DFT results

monoclinic ZnBr₃ (C2), constrained to the CdBr₃ lattice; DFT (LDA) (remark: doubtful); electron effective mass 1.61 mₑ
orthorhombic HfSiO₄ (hafnium silicate) (Cmmm), (010)-plane biaxial strain: +2.4%, cell clamped out of plane; mBJ; electron effective mass 0.55 mₑ
tetragonal SrCu₂SiS₄ (P4̄2c); DFT (r2SCAN) (remark: doubtful); electron effective mass 0.30 mₑ
triclinic C₂₆H₁₀F₂N₄S₂ (P1̄), pressurized to 4 GPa; rVV10 (remark: doubtful: the cell isn't fully relaxed); electron effective mass 0.77 mₑ
magnesium metasilicate post-perovskite; r²SCAN+D3(BJ); electron effective mass 0.40 mₑ
orthorhombic AgC₂N₃ (silver dicyanamide) (Cmcm); LAK; electron effective mass 0.45 mₑ
ramsdellite titanium dioxide (Pnma), -1.5% axial strain in the [010] direction; DFT (PBEsol); electron effective mass 2.38 mₑ [experimental value: unstrained TiO2 (anatase, I41/amd): electron mass = 1 m_e (approximate)]
triclinic C₅₁H₃₃Cl₃O₄S₄ (P1), pressurized to 2 GPa; HSE06+D3 (remark: doubtful); electron effective mass 4.47 mₑ
chalcopyrite zinc silicon phosphide, +0.8% biaxial strain parallel to (001); DFT (LDA); electron effective mass 0.36 mₑ [experimental value: unstrained ZnSiP2 (I-42d): electron mass = 0.4 m_e (single crystal)]
Mg2C3 (Pnnm); rSCAN; electron effective mass 0.46 mₑ
beta-lithium orthotantalate (C2/c); DFT (r2SCAN); electron effective mass 1.61 mₑ
CB4Cl6O (R3m), at 1 GPa; rVV10 (remark: doubtful); electron effective mass 1.88 mₑ
trigonal BAl₂P₂As (P3m1); r²SCAN-L; electron effective mass 0.18 mₑ
MgNa2SnSe4 (I-4); PBEsol+SOC; electron effective mass 0.24 mₑ
orthorhombic KLaHf₂O₆ (Amm2); DFT (r2SCAN); electron effective mass 0.66 mₑ
brannerite-type ZnV2O6 (C2/m); DFT (r2SCAN) (remark: doubtful); electron effective mass 1.69 mₑ